the -3.5%-strained Re/Ir/Pd(111) surface (one Re layer) with adsorbed oxygen was studied in r2SCAN (remark: may be unconverged), where its ΔWF at 1/4 ML coverage equals 0.01 eV.